Computed values

According to r2SCAN, SrPt$_4$B$_4$ (I4/m, no. 87) has a mean interband ε2 from 800 to 2500 nm of 34.